cubic strontium hafnium oxide, P = 10 GPa | rSCAN | atomic volume 13 Å3/atom
Ca4O4BrCl3 (Cm) | r²SCAN+D4 (remark: doubtful: it includes the strain energy of another functional's geometry) | enthalpy of formation -2.4 eV/atom
CaCu2Sn2 (C2/m) | MACE-MPA-0 (machine-learned potential) (remark: without LO-TO splitting) | ω_max(Γ) 195 cm-1
TiRh2 (Cmmm), (001) in-plane biaxial strain of +1% | r²SCAN+SOC | atomic volume 14 Å3/atom
Rb2PbAs2 (Ibam) | optB88-vdW | m_e* 0.14 m_e
Co3Cu (I4/mmm) | DFT-LDA | net spin moment 1.2 Bohr magnetons per atom
L12 PtCu3, under uniaxial strain of +2% in the [110] direction | r2SCAN meta-GGA | atomic volume 13 Å3/atom
MgCd2ZnSe4 (Pmm2) | vdW-DF-cx | theoretical bandgap energy 1.3 eV
GaInNAs (Pmn21), (001) in-plane biaxial strain of -2% | r2SCAN meta-GGA | theoretical bandgap energy 0.0 eV
TaNbRu3 (Cmcm) | HSE06 hybrid DFT | min. optical phonon freq. at Γ (imag. as negative) 75.71 cm-1
cubic perovskite BaNbO3 (Pm-3m), P = 15 GPa | DFT (PBEsol) | density of states within about 0.2 eV of the Fermi energy 0.220 states/eV per atom | Hill-averaged shear modulus G_H 114.8 GPa | VRH Young's modulus 299.1 GPa | c11 476.4 GPa | c12 141.5 GPa | c44 88.73 GPa
Ru2CoCu (R-3m) | DFT (PBEsol) | c12 190.2 GPa | c13 132.7 GPa | c33 472.4 GPa | c44 109.8 GPa | highest spin moment of any atom 0.753 μB | Poisson's ratio (Hill) 0.283
Ta3RuN4 (P-6m2) | r²SCAN-L | enthalpy of formation -0.7 eV/atom
Mo2SSe2Te (Pm), (001) in-plane biaxial strain of +1% | r²SCAN+D3(BJ) (remark: without LO-TO splitting) | ω_max(Γ) 398 cm-1
V6RhPd (Pm-3) | r2SCAN meta-GGA | atomic volume 14 Å3/atom
K3LuBrCl5 (P1) | HISS | atomic volume 33 Å3/atom